At the r²SCAN level, rhombohedral WTeO6 in R-3 shows a square root of the per-axis mean-square displacement (MSD) of W at 298 K of 0.050 Å, a square root of the per-axis mean-square displacement (MSD) of Te at 298 K of 0.050 Å and a square root of the per-axis mean-square displacement (MSD) of O at 298 K of 0.076 Å. According to HSE, the In 3d5/2 core level of chalcopyrite AgInSe2 in I-42d has a core-electron binding energy (CEBE) measured from the VB top of 441.55 eV.